r2SCAN gives tetragonal TmIr<sub>2</sub>P<sub>2</sub> (P4/nmm, #129) an elastic shear modulus of 62 GPa and an elastic modulus of 168 GPa.
Meep, on r2SCAN predicts that PrAuSn (P63mc) has a photomask dense-line image contrast of 93.3 % and a mask-induced best-focus difference between two pitches of 11.5 nm.
the Boltzmann equation for a metal (r2SCAN, scaled by Ziman's formula, with PBEsol's spin-orbit correction) predicts that ScHf3N (Pmn21) has an electrical resistivity due to phonon scattering at 77 K in the Ziman approximation, using r2SCAN with any correction for spin-orbit interaction of 19.88 μΩ-cm.
optB86b-vdW predicts that Bi3Se4 (R-3m) has a net spin moment of 0.00 μB/atom.